| formula | case | method | remark | initial-state Zn 1s binding-energy shift (relative to its element's mean in the defect-free film) [eV] | initial-state Zn 1s binding-energy shift (relative to the same atom without the defect) [eV] |
|---|---|---|---|---|---|
| InGaZnO₄ in the amorphous phase | Zn atom (bonded to 5 O; 3.72 Å from the defect) at an O vacancy holding one H (charge -1; as H on metal; the missing O was bonded to 3 In and 1 Ga; nearest metals Ga at 1.5 Å, Zn at 1.9 Å, Ga at 2.2 Å, Zn at 3.2 Å and Ga at 3.3 Å) | r²SCAN | not checked against measurements; a learned potential made the glass; metals trap two of the electrons, and in HSE06 such forms are almost never as stable as charge +1; without the cell's charged background, about 0.2 eV higher per unit of positive charge; with the core hole its sign may differ | 0.07 | -0.18 |